magnesium gold aluminum telluride Mg2AuAlTe4 (I-42m) by HSE06 → calculated Eg (direct) 2.049 eV
PbZrP2O8 (C2/m), on the lattice of BaZrP2O8 by PBEsol → calculated Eg (direct) 3.970 eV
Y2ScAlN4 (C2/m) by HSE06 → calculated Eg (direct) 2.367 eV
ZnAl2S2TeSe (P1) by PBEsol+U → calculated Eg (direct) 2.184 eV